First-principles data

Formula	Space group	System	Method	Lowest q = 0 optical phonon frequency ν_opt (minus sign if imaginary) [cm-1]
MgGeAs2	I-42d	at 1.5 GPa	DFT (PBEsol)	57.87